First-principles data

Ge$_7$Sn [Pmm2, #25] by GFN1-xTB (tight binding) => volume 25.2 Å3/atom
In$_2$SSe [P6$_3$mc, #186], pressurized to 4 GPa by HSE06@PBE => calculated direct gap E$_g$,dir 1.504 eV
Ag2O [P-3m1], on the lattice of Ag2F by revPBE+D3(BJ) => elastic stiffness coefficient c$_{13}$ 43.20 GPa, elastic stiffness coefficient c$_{33}$ 111.4 GPa, elastic stiffness coefficient c$_{44}$ 16.90 GPa, isotropic Poisson ratio (VRH) 0.348, longitudinal wave velocity of the polycrystalline aggregate 3.460 km/s, polycrystalline transverse sound velocity 1.669 km/s
Ba$_2$O$_6$SnTi [P4/mmm, #123], (001) plane strained biaxially by -0.5% by HSE06 (remark: doubtful: the step to a band edge, which was taken from another method's bands, may not hold here) => calculated energy gap 3.25 eV